First-principles data

HSEsol predicts that La2Sn2O7 pyrochlore (-3% uniaxial strain parallel to [110]) has a calculated minimum direct band gap of 4.431 eV. Experimentally, unstrained La2Sn2O7 (cubic, Fd-3m) has an optical gap of 3.93 eV (hydrothermal powder, 13 nm crystallites, from absorption edge, UV-vis diffuse reflectance).
SevenNet-l3i5 (machine-learned potential) predicts that Fe4IrGa5 in P4/mmm has a lowest ω_opt(Γ) (< 0 if imaginary) of 53.13 1/cm.
MACE-MPA-0+D3(BJ) (machine-learned potential) predicts that InAl3S4 in P6_3mc (remark: without LO-TO splitting) has a highest optical phonon frequency at Γ of 394 1/cm.
hybrid DFT (HSE06) predicts that LiAgScAlS4 in I-4 has an E_form of -1.36 eV atom⁻¹.